DFT results

1. CFN in I4mm, at 2 GPa: rev-vdW-DF2 computed lowest direct bandgap 6.059 eV
2. VNi2Al in P4/mmm, -1% biaxial strain in the (001) plane: r2SCAN+rVV10 cell volume per atom 11.5 A^3/atom
3. Sn3Mo2SSe9 in P3m1: r2SCAN+rVV10 DOS near E_F (about ±0.4 eV) 0.331 states/eV per atom
4. BaCaMnCoO5 in I4/mmm, +1% uniaxial strain along [001]: GGA-PBEsol (remark: doubtful) cell volume per atom 11.8 A^3/atom
5. Au2PdIn in I4/mmm: optB86b-vdW cell volume per atom 17.6 A^3/atom
6. In3Ga2As3Sb2 in Imm2, -1.5% uniaxial strain along [010]: r²SCAN strain energy E_s 1.646 meV/atom, uniaxial normal stress (compression negative) -1.206 GPa
7. MnPb4S2Te3 in I4mm: PBEsol+DMFT largest paramagnetic-state d-shell local moment at long times 4.805 Bohr magnetons, maximum equal-time d-shell moment 4.826 Bohr magnetons
8. Cr3W6Mo2 in C2/m: HSE cell volume per atom 14.7 A^3/atom